Computed values

PBEsol gives Ba6GeO8 in Fm-3m a birefringence (extraordinary less ordinary index) of 0.000.
EV93 predicts that VCoSi in F-43m, No. 216 has a birefringence (extraordinary less ordinary index) of 0.000.
EV93 predicts that CsVCl6 in F-43m has a birefringence (extraordinary less ordinary index) of 0.000.
PBEsol predicts that HgSnF6 in R-3, No. 148 (remark: doubtful: two programs disagree under PBEsol) has a birefringence (extraordinary less ordinary index) of 0.035.
PBEsol gives Ca3HgF8 in Pm-3m, No. 221 a birefringence (extraordinary less ordinary index) of 0.000.
PBEsol predicts that Ca3MgC4N8 in R-3m has a birefringence (extraordinary less ordinary index) of 0.505.
PBEsol predicts that Sr2BrCl3 in P-4m2, No. 115 has a birefringence (extraordinary less ordinary index) of 0.000.
r2SCAN gives YAgO2 in P6_3/mmc, No. 194 (P = 12 GPa) (remark: doubtful: two programs disagree under PBEsol) a birefringence (extraordinary less ordinary index) of -0.098.
PBEsol predicts that Al4Sb3As in P-43m has a birefringence (extraordinary less ordinary index) of 0.000.
LDA predicts that MgCd3Se4 in P-43m has a birefringence (extraordinary less ordinary index) of 0.000.
EV93 gives Hf3TiRh4Sb4 in P-43m, No. 215 a birefringence (extraordinary less ordinary index) of 0.000.
PBEsol gives MgTiIrAl in F-43m, No. 216 a birefringence (extraordinary less ordinary index) of 0.000.
PBEsol predicts that NaSrAs in F-43m, No. 216 has a birefringence (extraordinary less ordinary index) of 0.000.
r2SCAN predicts that AgMgZnGaS4 in I-4, No. 82 (remark: doubtful: two programs disagree under PBEsol) has a birefringence (extraordinary less ordinary index) of -0.031.
PBEsol predicts that SrMg2H6 in P4/mmm, No. 123 (remark: doubtful: two programs disagree under PBEsol) has a birefringence (extraordinary less ordinary index) of -0.120.
PBEsol predicts that NaSnIrH6 in P3m1, No. 156 (remark: doubtful: two programs disagree under PBEsol) has a birefringence (extraordinary less ordinary index) of -0.296.